First-principles data

## gaseous GeMeBr, name: bromo(methyl)germanium
binary-encounter-Bethe (BEB) theory on Hartree-Fock orbitals with an ωB97M-V threshold results
remark: not checked against measurements
electron-impact ionization rate coefficient (Maxwellian electrons, kT = 2 eV): 4.8e-16 m³/s
electron-impact ionization rate coefficient (Maxwellian electrons, kT = 3 eV): 3.5e-15 m³/s
electron-impact ionization rate coefficient (Maxwellian electrons, kT = 5 eV): 2e-14 m³/s
electron-impact ionization rate coefficient (Maxwellian electrons, kT = 10 eV): 9e-14 m³/s

## gaseous Hf(NMe2)(OH)3, name: (dimethylamido)trihydroxohafnium
binary-encounter-Bethe (BEB) theory on Hartree-Fock orbitals with an ωB97M-V threshold results
remark: not checked against measurements; Hartree-Fock's electronic state may differ from DFT's
electron-impact ionization rate coefficient (Maxwellian electrons, kT = 2 eV): 5e-16 m³/s
electron-impact ionization rate coefficient (Maxwellian electrons, kT = 3 eV): 3.3e-15 m³/s
electron-impact ionization rate coefficient (Maxwellian electrons, kT = 5 eV): 2e-14 m³/s
electron-impact ionization rate coefficient (Maxwellian electrons, kT = 10 eV): 1.1e-13 m³/s

## gaseous CH2SH, name: sulfanylmethyl radical
binary-encounter-Bethe (BEB) theory on Hartree-Fock orbitals with an ωB97M-V threshold results
remark: not checked against measurements
electron-impact ionization rate coefficient (Maxwellian electrons, kT = 2 eV): 4.1e-16 m³/s
electron-impact ionization rate coefficient (Maxwellian electrons, kT = 3 eV): 2.3e-15 m³/s
electron-impact ionization rate coefficient (Maxwellian electrons, kT = 5 eV): 1.2e-14 m³/s
electron-impact ionization rate coefficient (Maxwellian electrons, kT = 10 eV): 5.3e-14 m³/s

## gaseous Al(tBu)2, name: bis(tert-butyl)aluminium
binary-encounter-Bethe (BEB) theory on Hartree-Fock orbitals with an ωB97M-V threshold results
remark: not checked against measurements
electron-impact ionization rate coefficient (Maxwellian electrons, kT = 2 eV): 1.4e-15 m³/s
electron-impact ionization rate coefficient (Maxwellian electrons, kT = 3 eV): 7.5e-15 m³/s
electron-impact ionization rate coefficient (Maxwellian electrons, kT = 5 eV): 3.9e-14 m³/s
electron-impact ionization rate coefficient (Maxwellian electrons, kT = 10 eV): 1.8e-13 m³/s

## gaseous AlH3(NH3), name: amminetrihydridoaluminium
binary-encounter-Bethe (BEB) theory on Hartree-Fock orbitals with an ωB97M-V threshold results
remark: not checked against measurements
electron-impact ionization rate coefficient (Maxwellian electrons, kT = 2 eV): 3.6e-16 m³/s
electron-impact ionization rate coefficient (Maxwellian electrons, kT = 3 eV): 2.6e-15 m³/s
electron-impact ionization rate coefficient (Maxwellian electrons, kT = 5 eV): 1.5e-14 m³/s
electron-impact ionization rate coefficient (Maxwellian electrons, kT = 10 eV): 6.6e-14 m³/s

## gaseous GeH3(NMe2), name: (dimethylamino)germane
binary-encounter-Bethe (BEB) theory on Hartree-Fock orbitals with an ωB97M-V threshold results
remark: not checked against measurements
electron-impact ionization rate coefficient (Maxwellian electrons, kT = 2 eV): 4e-16 m³/s
electron-impact ionization rate coefficient (Maxwellian electrons, kT = 3 eV): 2.8e-15 m³/s
electron-impact ionization rate coefficient (Maxwellian electrons, kT = 5 eV): 1.7e-14 m³/s
electron-impact ionization rate coefficient (Maxwellian electrons, kT = 10 eV): 8.6e-14 m³/s

## gaseous SiCl(OSiH3), name: chloro(siloxo)silicon
binary-encounter-Bethe (BEB) theory on Hartree-Fock orbitals with an ωB97M-V threshold results
remark: not checked against measurements
electron-impact ionization rate coefficient (Maxwellian electrons, kT = 2 eV): 2.5e-16 m³/s
electron-impact ionization rate coefficient (Maxwellian electrons, kT = 3 eV): 2.2e-15 m³/s
electron-impact ionization rate coefficient (Maxwellian electrons, kT = 5 eV): 1.5e-14 m³/s
electron-impact ionization rate coefficient (Maxwellian electrons, kT = 10 eV): 7.9e-14 m³/s

## gaseous InMe3(OMe2), name: (dimethyl ether)trimethylindium
binary-encounter-Bethe (BEB) theory on Hartree-Fock orbitals with an ωB97M-V threshold results
remark: not checked against measurements
electron-impact ionization rate coefficient (Maxwellian electrons, kT = 2 eV): 7.2e-16 m³/s
electron-impact ionization rate coefficient (Maxwellian electrons, kT = 3 eV): 4.8e-15 m³/s
electron-impact ionization rate coefficient (Maxwellian electrons, kT = 5 eV): 2.8e-14 m³/s
electron-impact ionization rate coefficient (Maxwellian electrons, kT = 10 eV): 1.4e-13 m³/s

## gaseous CClI2, name: chlorodiiodomethyl radical
binary-encounter-Bethe (BEB) theory on Hartree-Fock orbitals with an ωB97M-V threshold results
remark: not checked against measurements
electron-impact ionization rate coefficient (Maxwellian electrons, kT = 2 eV): 7.5e-16 m³/s
electron-impact ionization rate coefficient (Maxwellian electrons, kT = 3 eV): 5.1e-15 m³/s
electron-impact ionization rate coefficient (Maxwellian electrons, kT = 5 eV): 2.8e-14 m³/s
electron-impact ionization rate coefficient (Maxwellian electrons, kT = 10 eV): 1.2e-13 m³/s

## gaseous Rh(MeCp)(cod), name: (1,5-cyclooctadiene)(methylcyclopentadienyl)rhodium
binary-encounter-Bethe (BEB) theory on Hartree-Fock orbitals with an ωB97M-V threshold results
remark: not checked against measurements; Hartree-Fock's electronic state may differ from DFT's
electron-impact ionization rate coefficient (Maxwellian electrons, kT = 2 eV): 1.7e-15 m³/s
electron-impact ionization rate coefficient (Maxwellian electrons, kT = 3 eV): 1e-14 m³/s
electron-impact ionization rate coefficient (Maxwellian electrons, kT = 5 eV): 5.6e-14 m³/s
electron-impact ionization rate coefficient (Maxwellian electrons, kT = 10 eV): 2.7e-13 m³/s

## gaseous Mg(NCO)2, name: bis(isocyanato)magnesium
binary-encounter-Bethe (BEB) theory on Hartree-Fock orbitals with an ωB97M-V threshold results
remark: not checked against measurements
electron-impact ionization rate coefficient (Maxwellian electrons, kT = 2 eV): 2.2e-16 m³/s
electron-impact ionization rate coefficient (Maxwellian electrons, kT = 3 eV): 1.9e-15 m³/s
electron-impact ionization rate coefficient (Maxwellian electrons, kT = 5 eV): 1.2e-14 m³/s
electron-impact ionization rate coefficient (Maxwellian electrons, kT = 10 eV): 6.7e-14 m³/s

## gaseous MgS, name: magnesium monosulfide
binary-encounter-Bethe (BEB) theory on Hartree-Fock orbitals with an ωB97M-V threshold results
remark: not checked against measurements
electron-impact ionization rate coefficient (Maxwellian electrons, kT = 2 eV): 1.9e-15 m³/s
electron-impact ionization rate coefficient (Maxwellian electrons, kT = 3 eV): 9.5e-15 m³/s
electron-impact ionization rate coefficient (Maxwellian electrons, kT = 5 eV): 3.8e-14 m³/s
electron-impact ionization rate coefficient (Maxwellian electrons, kT = 10 eV): 1.2e-13 m³/s

## gaseous CoHCl2, name: dichlorohydridocobalt
binary-encounter-Bethe (BEB) theory on Hartree-Fock orbitals with an ωB97M-V threshold results
remark: not checked against measurements; Hartree-Fock's electronic state may differ from DFT's
electron-impact ionization rate coefficient (Maxwellian electrons, kT = 2 eV): 1.5e-16 m³/s
electron-impact ionization rate coefficient (Maxwellian electrons, kT = 3 eV): 1.5e-15 m³/s
electron-impact ionization rate coefficient (Maxwellian electrons, kT = 5 eV): 1.1e-14 m³/s
electron-impact ionization rate coefficient (Maxwellian electrons, kT = 10 eV): 6.2e-14 m³/s

## gaseous InMe(tBu), name: (tert-butyl)(methyl)indium
binary-encounter-Bethe (BEB) theory on Hartree-Fock orbitals with an ωB97M-V threshold results
remark: not checked against measurements
electron-impact ionization rate coefficient (Maxwellian electrons, kT = 2 eV): 1.2e-15 m³/s
electron-impact ionization rate coefficient (Maxwellian electrons, kT = 3 eV): 6.1e-15 m³/s
electron-impact ionization rate coefficient (Maxwellian electrons, kT = 5 eV): 3e-14 m³/s
electron-impact ionization rate coefficient (Maxwellian electrons, kT = 10 eV): 1.4e-13 m³/s

## gaseous [AlMe2Cl]2, name: chlorodimethylaluminium dimer
binary-encounter-Bethe (BEB) theory on Hartree-Fock orbitals with an ωB97M-V threshold results
remark: not checked against measurements
electron-impact ionization rate coefficient (Maxwellian electrons, kT = 2 eV): 3.7e-16 m³/s
electron-impact ionization rate coefficient (Maxwellian electrons, kT = 3 eV): 3.6e-15 m³/s
electron-impact ionization rate coefficient (Maxwellian electrons, kT = 5 eV): 2.7e-14 m³/s
electron-impact ionization rate coefficient (Maxwellian electrons, kT = 10 eV): 1.5e-13 m³/s

## gaseous InMe(nBu), name: butyl(methyl)indium
binary-encounter-Bethe (BEB) theory on Hartree-Fock orbitals with an ωB97M-V threshold results
remark: not checked against measurements
electron-impact ionization rate coefficient (Maxwellian electrons, kT = 2 eV): 1.1e-15 m³/s
electron-impact ionization rate coefficient (Maxwellian electrons, kT = 3 eV): 5.9e-15 m³/s
electron-impact ionization rate coefficient (Maxwellian electrons, kT = 5 eV): 2.9e-14 m³/s
electron-impact ionization rate coefficient (Maxwellian electrons, kT = 10 eV): 1.3e-13 m³/s

## gaseous WCl(NH2), name: amidochlorotungsten
binary-encounter-Bethe (BEB) theory on Hartree-Fock orbitals with an ωB97M-V threshold results
remark: not checked against measurements; Hartree-Fock's electronic state may differ from DFT's; a ground state's spin is unsure
electron-impact ionization rate coefficient (Maxwellian electrons, kT = 2 eV): 5.6e-16 m³/s
electron-impact ionization rate coefficient (Maxwellian electrons, kT = 3 eV): 3.6e-15 m³/s
electron-impact ionization rate coefficient (Maxwellian electrons, kT = 5 eV): 2e-14 m³/s
electron-impact ionization rate coefficient (Maxwellian electrons, kT = 10 eV): 9e-14 m³/s

## gaseous BH3(PH3), name: trihydrido(phosphine)boron
binary-encounter-Bethe (BEB) theory on Hartree-Fock orbitals with an ωB97M-V threshold results
remark: not checked against measurements
electron-impact ionization rate coefficient (Maxwellian electrons, kT = 2 eV): 2.1e-16 m³/s
electron-impact ionization rate coefficient (Maxwellian electrons, kT = 3 eV): 1.9e-15 m³/s
electron-impact ionization rate coefficient (Maxwellian electrons, kT = 5 eV): 1.2e-14 m³/s
electron-impact ionization rate coefficient (Maxwellian electrons, kT = 10 eV): 6.3e-14 m³/s

## gaseous SnMe3(Me-amd), name: (N,N'-dimethylacetamidinato)trimethyltin
binary-encounter-Bethe (BEB) theory on Hartree-Fock orbitals with an ωB97M-V threshold results
remark: not checked against measurements
electron-impact ionization rate coefficient (Maxwellian electrons, kT = 2 eV): 9.3e-16 m³/s
electron-impact ionization rate coefficient (Maxwellian electrons, kT = 3 eV): 6.2e-15 m³/s
electron-impact ionization rate coefficient (Maxwellian electrons, kT = 5 eV): 3.7e-14 m³/s
electron-impact ionization rate coefficient (Maxwellian electrons, kT = 10 eV): 1.9e-13 m³/s

## gaseous Rh(MeCp)(CO)2, name: dicarbonyl(methylcyclopentadienyl)rhodium
binary-encounter-Bethe (BEB) theory on Hartree-Fock orbitals with an ωB97M-V threshold results
remark: not checked against measurements; Hartree-Fock's electronic state may differ from DFT's
electron-impact ionization rate coefficient (Maxwellian electrons, kT = 2 eV): 8.6e-16 m³/s
electron-impact ionization rate coefficient (Maxwellian electrons, kT = 3 eV): 5.3e-15 m³/s
electron-impact ionization rate coefficient (Maxwellian electrons, kT = 5 eV): 3e-14 m³/s
electron-impact ionization rate coefficient (Maxwellian electrons, kT = 10 eV): 1.5e-13 m³/s

## gaseous In(NH3), name: ammineindium
binary-encounter-Bethe (BEB) theory on Hartree-Fock orbitals with an ωB97M-V threshold results
remark: not checked against measurements
electron-impact ionization rate coefficient (Maxwellian electrons, kT = 2 eV): 4.6e-15 m³/s
electron-impact ionization rate coefficient (Maxwellian electrons, kT = 3 eV): 1.4e-14 m³/s
electron-impact ionization rate coefficient (Maxwellian electrons, kT = 5 eV): 4e-14 m³/s
electron-impact ionization rate coefficient (Maxwellian electrons, kT = 10 eV): 1.1e-13 m³/s

## gaseous Ir(CO), name: carbonyliridium
binary-encounter-Bethe (BEB) theory on Hartree-Fock orbitals with an ωB97M-V threshold results
remark: not checked against measurements; Hartree-Fock's electronic state may differ from DFT's
electron-impact ionization rate coefficient (Maxwellian electrons, kT = 2 eV): 4e-16 m³/s
electron-impact ionization rate coefficient (Maxwellian electrons, kT = 3 eV): 2.7e-15 m³/s
electron-impact ionization rate coefficient (Maxwellian electrons, kT = 5 eV): 1.5e-14 m³/s
electron-impact ionization rate coefficient (Maxwellian electrons, kT = 10 eV): 6.8e-14 m³/s

## gaseous GaH(OEt), name: ethoxohydridogallium
binary-encounter-Bethe (BEB) theory on Hartree-Fock orbitals with an ωB97M-V threshold results
remark: not checked against measurements
electron-impact ionization rate coefficient (Maxwellian electrons, kT = 2 eV): 3.5e-16 m³/s
electron-impact ionization rate coefficient (Maxwellian electrons, kT = 3 eV): 2.3e-15 m³/s
electron-impact ionization rate coefficient (Maxwellian electrons, kT = 5 eV): 1.4e-14 m³/s
electron-impact ionization rate coefficient (Maxwellian electrons, kT = 10 eV): 6.9e-14 m³/s

## gaseous TeO(OH)2, name: dihydroxooxotellurium
binary-encounter-Bethe (BEB) theory on Hartree-Fock orbitals with an ωB97M-V threshold results
remark: not checked against measurements
electron-impact ionization rate coefficient (Maxwellian electrons, kT = 2 eV): 1.1e-16 m³/s
electron-impact ionization rate coefficient (Maxwellian electrons, kT = 3 eV): 1.1e-15 m³/s
electron-impact ionization rate coefficient (Maxwellian electrons, kT = 5 eV): 8.2e-15 m³/s
electron-impact ionization rate coefficient (Maxwellian electrons, kT = 10 eV): 4.9e-14 m³/s

## gaseous VCl3(OEt), name: trichloro(ethoxo)vanadium
binary-encounter-Bethe (BEB) theory on Hartree-Fock orbitals with an ωB97M-V threshold results
remark: not checked against measurements; Hartree-Fock's electronic state may differ from DFT's
electron-impact ionization rate coefficient (Maxwellian electrons, kT = 2 eV): 2.6e-16 m³/s
electron-impact ionization rate coefficient (Maxwellian electrons, kT = 3 eV): 2.5e-15 m³/s
electron-impact ionization rate coefficient (Maxwellian electrons, kT = 5 eV): 1.9e-14 m³/s
electron-impact ionization rate coefficient (Maxwellian electrons, kT = 10 eV): 1.1e-13 m³/s

## gaseous Ni(C2H4), name: (ethylene)nickel
binary-encounter-Bethe (BEB) theory on Hartree-Fock orbitals with an ωB97M-V threshold results
remark: not checked against measurements; its ionization threshold is unsure; Hartree-Fock's electronic state may differ from DFT's
electron-impact ionization rate coefficient (Maxwellian electrons, kT = 2 eV): 5.6e-16 m³/s
electron-impact ionization rate coefficient (Maxwellian electrons, kT = 3 eV): 2.9e-15 m³/s
electron-impact ionization rate coefficient (Maxwellian electrons, kT = 5 eV): 1.4e-14 m³/s
electron-impact ionization rate coefficient (Maxwellian electrons, kT = 10 eV): 6.2e-14 m³/s

## gaseous Zr(OH)2, name: dihydroxozirconium
binary-encounter-Bethe (BEB) theory on Hartree-Fock orbitals with an ωB97M-V threshold results
remark: not checked against measurements; its ionization threshold is unsure; Hartree-Fock's electronic state may differ from DFT's; a ground state's spin is unsure
electron-impact ionization rate coefficient (Maxwellian electrons, kT = 2 eV): 1.4e-15 m³/s
electron-impact ionization rate coefficient (Maxwellian electrons, kT = 3 eV): 5.8e-15 m³/s
electron-impact ionization rate coefficient (Maxwellian electrons, kT = 5 eV): 2.2e-14 m³/s
electron-impact ionization rate coefficient (Maxwellian electrons, kT = 10 eV): 7.9e-14 m³/s

## gaseous RuCpCl(CO)2, name: dicarbonylchloro(cyclopentadienyl)ruthenium
binary-encounter-Bethe (BEB) theory on Hartree-Fock orbitals with an ωB97M-V threshold results
remark: not checked against measurements; Hartree-Fock's electronic state may differ from DFT's
electron-impact ionization rate coefficient (Maxwellian electrons, kT = 2 eV): 7e-16 m³/s
electron-impact ionization rate coefficient (Maxwellian electrons, kT = 3 eV): 4.9e-15 m³/s
electron-impact ionization rate coefficient (Maxwellian electrons, kT = 5 eV): 3e-14 m³/s
electron-impact ionization rate coefficient (Maxwellian electrons, kT = 10 eV): 1.5e-13 m³/s

## gaseous SnF2Br2, name: dibromodifluorotin
binary-encounter-Bethe (BEB) theory on Hartree-Fock orbitals with an ωB97M-V threshold results
remark: not checked against measurements
electron-impact ionization rate coefficient (Maxwellian electrons, kT = 2 eV): 1.4e-16 m³/s
electron-impact ionization rate coefficient (Maxwellian electrons, kT = 3 eV): 1.6e-15 m³/s
electron-impact ionization rate coefficient (Maxwellian electrons, kT = 5 eV): 1.2e-14 m³/s
electron-impact ionization rate coefficient (Maxwellian electrons, kT = 10 eV): 7.2e-14 m³/s

## gaseous SiMeI3, name: triiodo(methyl)silane
binary-encounter-Bethe (BEB) theory on Hartree-Fock orbitals with an ωB97M-V threshold results
remark: not checked against measurements
electron-impact ionization rate coefficient (Maxwellian electrons, kT = 2 eV): 9.1e-16 m³/s
electron-impact ionization rate coefficient (Maxwellian electrons, kT = 3 eV): 6.9e-15 m³/s
electron-impact ionization rate coefficient (Maxwellian electrons, kT = 5 eV): 4e-14 m³/s
electron-impact ionization rate coefficient (Maxwellian electrons, kT = 10 eV): 1.8e-13 m³/s

## gaseous RhF4, name: rhodium tetrafluoride
binary-encounter-Bethe (BEB) theory on Hartree-Fock orbitals with an ωB97M-V threshold results
remark: not checked against measurements; Hartree-Fock's electronic state may differ from DFT's
electron-impact ionization rate coefficient (Maxwellian electrons, kT = 2 eV): 9.1e-18 m³/s
electron-impact ionization rate coefficient (Maxwellian electrons, kT = 3 eV): 1.8e-16 m³/s
electron-impact ionization rate coefficient (Maxwellian electrons, kT = 5 eV): 2.5e-15 m³/s
electron-impact ionization rate coefficient (Maxwellian electrons, kT = 10 eV): 2.4e-14 m³/s

## gaseous Rh(PMe3), name: (trimethylphosphine)rhodium
binary-encounter-Bethe (BEB) theory on Hartree-Fock orbitals with an ωB97M-V threshold results
remark: not checked against measurements; Hartree-Fock's electronic state may differ from DFT's
electron-impact ionization rate coefficient (Maxwellian electrons, kT = 2 eV): 1.5e-15 m³/s
electron-impact ionization rate coefficient (Maxwellian electrons, kT = 3 eV): 7.3e-15 m³/s
electron-impact ionization rate coefficient (Maxwellian electrons, kT = 5 eV): 3.3e-14 m³/s
electron-impact ionization rate coefficient (Maxwellian electrons, kT = 10 eV): 1.4e-13 m³/s